Calculated properties

Formula  Symmetry  Theory  Result
Sr$_{2}$PN  Cm  r²SCAN  average distance from N to the nearest atom 2.069 angstrom; average distance from P to the nearest atom 2.297 angstrom
In3Al2AsN2P2  Cm  r²SCAN  average distance from N to the nearest atom 1.962 angstrom; average distance from As to the nearest atom 2.441 angstrom
CaGa$_{2}$SiP$_{3}$N  Cm  r²SCAN  average distance from N to the nearest atom 1.735 angstrom; average distance from P to the nearest atom 2.236 angstrom
In3Al2N3P2  Cm  r²SCAN  average distance from N to the nearest atom 1.942 angstrom